{"compound": "the aqueous equilibrium [Zr(OH)2(H2O)6]²⁺ + C3H4O4 ⇌ [Zr(C3H3O4)(OH)(H2O)4]²⁺ + 3 H2O", "system": "ligand, in any protonation state: malonate", "method": "ωB97M-V/SMD//B3LYP-D4 with no outer waters", "remark": "not checked against measurements, and ωB97M-V/SMD's mean absolute error on binding constants is 9.3 log units", "log10 of the equilibrium constant at 25 °C": 5.2, "standard Gibbs energy of reaction at 25 °C [kJ/mol]": -29.7}
{"compound": "hydrogen interstitial (H_i) in a-In-Ga-Zn-O with In:Ga:Zn = 5:1:3", "system": "Δμ = 0 relative to ½H₂, E_F = CBM, sample 5 with 168 atoms", "method": "HSE", "remark": "a learned potential made the glass; the activation energy is too high, to judge by measurements", "lowest formation energy plus long-range migration barrier (charge +1) [eV]": -0.05}